First-principles data

[harmonic transition-state theory on r2SCAN+rVV10//rev-vdW-DF2] *CH3C(CH)(CH3)NH2 → *CH3C(C)(CH3)NH2 + *H over Ru(0001) (remark: the same calculation in rev-vdW-DF2 missed its lab check on barriers): log10 k_fwd (s⁻¹) at 200 °C = 11.5, log10 k_fwd (s⁻¹) at 300 °C = 11.8, log10 k_fwd (s⁻¹) at 400 °C = 12.0, base-10 logarithm of the per-site reverse rate constant in s⁻¹ at 300 °C and unit coverages = 5.7
[r2SCAN on r2SCAN+rVV10 geometries] gaseous benzotriazole, C atom (bonded to H and 2 C; C-C 1.38 to 1.41 Å; the lower in binding energy of 2 such), isolated molecule: ground-state Bader charge of C = -0.05 e, Bader charge on core-ionised C, counting the hole's positive charge = -1.23 e
[rev-vdW-DF2] MoOCl4(a) → MoCl4(a) + O(a) on the Mo(110) surface with a preadsorbed boron density of 23.2 atoms/nm², 1.12 nm² cell (remark: this method missed its lab check on clean surfaces' barriers; an earlier saddle may be higher): TS energy vs. gas-phase reactant = -0.99 eV
[r2SCAN+rVV10] AlMe3 adsorbed on GaN(0001), with OH on three in four of the top Ga atoms and H2O on the rest, coverage 0.95 per nm², intact (remark: the slab has an unscreened polarization field; the surface is metastable, as it has a lower form; at best metastable, as a reacted form is lower in r2SCAN+rVV10): surface preparation energy (distortion to the adsorption geometry) = 0.58 eV, deformation energy of the adsorbate = 0.61 eV, interaction energy between the deformed adsorbate and the deformed surface = -2.54 eV, nonlocal vdW term of the adsorption energy = -0.36 eV
[PBEsol on r2SCAN+rVV10 geometries] anatase cell of 8 TiO2 units with 1 of its titanium atoms replaced by hafnium, stress-free, space group P-42m, the ideal anatase cell's axes a ≤ b (remark: not checked against measurements): mean Born dynamical charge of titanium in the a direction = 6.47 e, mean Born charge of titanium in the b direction = 6.47 e, mean cc component of the Born effective charge tensor of Ti = 5.55 e, mean Born dynamical charge of hafnium in the a direction = 5.81 e, mean Born charge of hafnium in the b direction = 5.81 e, mean cc component of the Born effective charge tensor of Hf = 5.75 e
[DFT (PBEsol)] the Al vacancy on Al-terminated CsCl-type NiAl(111), ideal cut, lowest-energy termination (remark: the same calculation in r2SCAN missed its lab check on pure metals' adatoms; this ideal face wouldn't be stable in equilibrium): activation energy for migration = 1.14 eV, diffusion activation energy including the defect formation energy, for the stoichiometric crystal at 300 °C = 1.67 eV
[r2SCAN meta-GGA] amorphous InGaZnO4 of low density (5.53 g/cm³), In atom (bonded to 6 O; 2.64 Å from the defect) at interstitial H (charge +1; as a hydroxyl; nearest metals In at 2.6 Å, In at 2.6 Å, Zn at 2.8 Å, Ga at 3.0 Å and Ga at 3.0 Å) (remark: not checked against measurements; a learned potential made the glass; without the cell's charged background, about 0.2 eV higher per unit of positive charge; with the core hole its sign may differ): In 1s BE shift (initial state only) vs. mean In BE of the defect-free film = 0.20 eV, defect-induced initial-state shift in the In 1s binding energy of the same atom = 0.34 eV
[HSE06 ΔSCF] SiO2 on 4H-SiC(0001) and (000-1), Si atom (bonded to 4 C at 1.81 to 1.92 Å; bonded to the added C; 3.0 Å into the 4H-SiC from the interface at the Si face (0001) of 4H-SiC) at interstitial C (charge -1; spin moment 1 μB; 3.1 Å into the 4H-SiC from the interface at the Si face (0001) of 4H-SiC) in a stack (remark: atoms' shifts narrowly missed their lab check; one small model of the interface; the mean of any spin-split line; the frozen core made Si's shifts 12% too large in test molecules): XPS binding-energy shift of Si 2p from the same atom's defect-free value = -0.64 eV
[PBE0-D3(BJ)] gaseous ZrCl3(O2CH): electric dipole moment = 2.96 D, E(HOMO) = -9.28 eV, computed HOMO-LUMO separation = 6.61 eV, ZPVE = 72.2 kJ/mol, standard molar entropy S°_m(298 K) = 418 J/(mol K), harmonic IR peak position of the most intense band = 1599 cm^-1
[a collision-limit estimate on ωB97M(2)//PBE0-D3(BJ)] gas-phase reaction GaPh3 → GaPh2 + Ph (remark: not checked against measurements): upper bound on log10(k∞/s⁻¹) at 200 °C = -21.1, upper bound on log10(k∞/s⁻¹) at 300 °C = -13.8, upper bound on log10(k∞/s⁻¹) at 400 °C = -8.7
[transition-state theory on CCSD(T)//PBE0-D3(BJ)] gas-phase reaction InEt3 + HF → InEt2F + C2H6 (remark: not checked against measurements; the reactants first form a complex; the barrier from the reactants' complex may be much higher): log10 of the rate per molecule in s⁻¹ at a co-reactant partial pressure of 100 Pa and 200 °C = 1.9, log10 of the rate per molecule in s⁻¹ at a co-reactant partial pressure of 100 Pa and 300 °C = 2.0, log10 of the rate per molecule in s⁻¹ at a co-reactant partial pressure of 100 Pa and 400 °C = 2.1
[RPBE//rev-vdW-DF2] surface-bound CH on the Ni-terminated (100) plane of delta-phase Ni2Si (unit-cell axes b < a < c), 1.05 nm² cell (remark: not checked against measurements): average formation energy per adsorbate with respect to CH4 and H2 gases, 1.0 adsorbates/nm² = 1.99 eV, average formation energy per adsorbate with respect to CH4 and H2 gases, 3.8 adsorbates/nm² = 2.20 eV, average formation energy per adsorbate with respect to CH4 and H2 gases, 5.7 adsorbates/nm² = 2.31 eV, average formation energy per adsorbate with respect to CH4 and H2 gases, 7.6 adsorbates/nm² = 2.38 eV
[scalar-relativistic r2SCAN] P–Xe pair (neutral atoms, isolated), lowest electronic state found, spin-unrestricted: ⟨S²⟩ at 0.25 Å = 0.77, ⟨S²⟩ at 0.3 Å = 3.75, ⟨S²⟩ at 0.35 Å = 3.75, ⟨S²⟩ at 0.4 Å = 0.76, ⟨S²⟩ at 0.45 Å = 0.77, ⟨S²⟩ at 0.5 Å = 3.76
[rev-vdW-DF2] surface step CHC* + O* → C2* + OH* on the (111) face of rhodium: C-H separation at the saddle point for the dissociating bond = 1.45 angstrom, r(H···O) of the newly forming bond in the transition structure = 1.21 angstrom, magnitude of the imaginary vibrational wavenumber at the saddle point, slab kept rigid = 1436 cm^-1, net adsorbate charge at the transition state from Bader analysis = -1.13 e, ΔZPE‡ (forward) = -0.14 eV
[HSE06 hybrid DFT] c-BP, Ni dopant on a B site (remark: less sure for a partly filled d or f shell; this method missed its lab check): donor level (1+/0) above Ev = 0.33 eV, donor level (1+/0) below Ec = 1.63 eV, acceptor level (0/1-) above Ev = 1.12 eV, acceptor level (0/1-) below Ec = 0.84 eV
[r2SCAN meta-GGA] amorphous InGaZnO_x (In/Ga/Zn molar ratio 1/1/4), O atom (bonded to 2 In and 1 Zn; 3.51 Å from the defect) at an O vacancy (charge 0; the missing O was bonded to 1 In, 1 Ga and 1 Zn; nearest metals In at 1.1 Å, Zn at 1.8 Å, Ga at 2.9 Å, Zn at 3.1 Å and Zn at 3.3 Å) (remark: not checked against measurements; a learned potential made the glass; with the core hole its sign may differ): O 1s BE shift (initial state only) vs. mean O BE of the defect-free film = -0.27 eV, defect-induced initial-state shift in the O 1s binding energy of the same atom = -0.01 eV
[r2SCAN+rVV10] HI adsorbed on hydroxylated anatase TiO2(001), with 4.7 terminal OH per nm², coverage 0.78 per nm², intact (remark: not checked against measurements; the real surface's reconstruction is left out; at best metastable, as a reacted form is lower in r2SCAN+rVV10): Ead (negative values indicate attraction to the surface) = -0.36 eV
[DD-r2SCAN] alpha-quartz SiO2, complex of a P dopant on a Si site and a B dopant on a Si site, in its lowest form at each charge (remark: not checked against measurements): minimum principal component of the elastic dipole tensor for q = 0 (positive = expansive) = -6.9 eV, median of the three elastic dipole tensor eigenvalues for the defect with charge 0 (positive when the crystal tends to expand) = -4.4 eV, highest principal component of the elastic dipole tensor, P_max (charge state 0, positive for expansion of the host) = 0.9 eV
[r2SCAN+rVV10] HfF4 on the clean Ta-terminated (0001) surface of θ-TaN, coverage 1.12 per nm², intact (remark: the surface is metastable, as it has a lower form; at best metastable, as a reacted form is lower in r2SCAN+rVV10): q_ads (Bader, net) = -0.87 e, adsorption-induced work function change = -0.09 eV
[transition-state theory on r2SCAN+rVV10] bare tungsten(110), reaction Mo(MeCp)(CO)2(NO) → Mo(MeCp)(CO)(NO)* + CO* (Mo(MeCp)(CO)2(NO) = dicarbonyl(methylcyclopentadienyl)(nitrosyl)molybdenum) at a full inhibitor layer of acetic acid (bound by AcOH → C2H3O2* + ½ H2; 7.4 per nm²), less one molecule per cell,, 1.48 nm² cell, gas at 10 Pa (remark: not checked against measurements; from a constrained structure, not a true saddle; other bonds change too; the inhibitors move aside, over an unknown barrier; the top may be a constrained point on the way into the layer; with estimated vibrations): log10 of the site-normalised net rate (s⁻¹) at 150 °C, parallel reactions not considered = -28.3, log10 of the site-normalised net rate (s⁻¹) at 250 °C, parallel reactions not considered = -23.9, log10 of the site-normalised net rate (s⁻¹) at 350 °C, parallel reactions not considered = -20.8
[r2SCAN meta-GGA] oxygen interstitial defect in a-In-Ga-O, In/Ga = 3/1, at a site where it rests at charge 0 as a peroxide ion, with O bonded to In at 2.16 Å, In at 2.25 Å, In at 2.45 Å, and O bonded to Ga at 2.01 Å, In at 2.10 Å, Fermi level at the conduction band minimum, against ½O2 (remark: a learned potential made the glass; not checked against measurements, and a related check on crystals missed; one site in one model): energy of formation for charge state 0 = 0.52 eV, energy of formation for charge state -2 = -0.25 eV
[RPBE on rescaled rev-vdW-DF2 geometries] Al/Co-terminated CoAl(110) with one Co atom 0.2 Å below the surface replaced by Ti (remark: the same calculation in rev-vdW-DF2 missed its lab check on pure metals): Ti-for-Co substitutional energy E_subst (reference states: pure solid Ti, pure ferromagnetic solid Co) = 0.52 eV, solute segregation energy (zero at the corresponding site 4.1 Å deep, negative where this site is more stable) = -1.02 eV
[RPBE//r2SCAN+rVV10] O-terminated TiN(111) with 1 ML O on the sites of the next N layer and H on 1/3 of the O atoms, reaction O-H* + SiMe2(NMe2)2 → O-SiMe2(NMe2)* + HNMe2 (SiMe2(NMe2)2 = bis(dimethylamino)dimethylsilane), 0.93 nm² cell (remark: r2SCAN+rVV10 missed its lab check on barriers; from a constrained structure, not a true saddle): transition-state energy relative to the adsorbed state = 1.94 eV, ETS − E(separated reactants) = 2.15 eV
[PBE0-D3(BJ)//ωB97X-D3(BJ)] gas-phase reaction TaF5 + HCl → TaClF4 + HF (remark: the same calculation in ωB97M-V missed its lab check on activation energies; the saddle lies below the separated products): enthalpy of the singlet transition state relative to the separated reactants at 298 K = 12.7 kJ/mol